- Mg9CdIn2 in P-3m1: GGA-PBEsol average DOS within approximately ±0.4 eV of the Fermi level 0.414 states/eV per atom
- TiCu in Pmmm, on the lattice of TiIr: PBEsol+SOC average DOS within approximately ±0.4 eV of the Fermi level 1.234 states/eV per atom, largest atomic spin magnetic moment 0.616 μ_B, largest magnitude of the atomic orbital moment μL 0.008 μ_B